Computed values

compound & symmetry & theory & formation energy from the elements [eV/atom] \\
\hline
monoclinic ordered Hg$_{0.25}$Cd$_{0.75}$O & C2, monoclinic & r²SCAN & -1.04 \\